Simulation summary

Ba2Au4In2Ga [I4/mmm] / r2SCAN meta-GGA / colour CIELAB (L*) 79 / colour CIELAB (a*) 5 / colour CIELAB (b*) 5 / colour CIELAB (C*) 7
ThRu4B4 [I41/acd] / r2SCAN meta-GGA / shear modulus 141 GPa / Young's modulus 360 GPa / Poisson ratio 0.27 / density 10.5 g/cm³ / hydrostatic bulk modulus 265 GPa / universal anisotropy index 0.07